Crystal  Case  Method  Remark  Mean effective co-ordination number of dysprosium  Mean dysprosium bond length ⟨d⟩ [Å]  Mean Dy Bader charge [e]  Minimum distance between dysprosium atoms [Å]  Shortest Dy–vacancy distance d(Dy–V_O) [Å]  Mean bond-vector change far from the dopant atoms [Å]
slab model of the monoclinic HfO₂ (001) surface (P21/c, free-standing, 6 cation layers)  2×1 supercell, non-passivated, 2 Dy_Hf and 1 V_O in each 53 Å² cell, dopants placed in the interior (middle) layers  r2SCAN+rVV10  not checked against measurements  6.15  2.250  2.10  5.95  2.07  0.08